Simulation summary

crystal, case, functional, remark, ¹⁷O NMR quadrupolar coupling parameter C_Q [MHz]
amorphous InGaZnO₄ (a-InGaZnO₄), "O atom (bonded to 3 Ga; 2.63 Å from the defect) at an O vacancy holding one H (charge +1; as H on metal; the missing O was bonded to 1 Ga and 2 Zn; nearest metals Ga at 1.7 Å, Zn at 2.2 Å, Zn at 2.3 Å, Ga at 3.2 Å and Ga at 3.4 Å)", HSE06 on r2SCAN geometries, such values missed their lab check; a learned potential made the glass, 4.01